compound, symmetry, case, theory, total magnetic moment per atom [μB/atom]
LaFe2Si, -, "thin (11-20)-oriented layer, ~8 Å thick, indexed on the ordered crystal's axes", DFT-r2SCAN, 1.05
Zr3Fe2Ir, No. 123, "(110) slab, 6.8-Å-thick slab", DFT-PBEsol, 0.19
CrCo3Te4Br4, No. 1, -, optB88-vdW, 0.25
ilmenite-type NaMnCl3, -, "(10-11) slab, 16.2-Å-thick slab", HSE12s, 1.00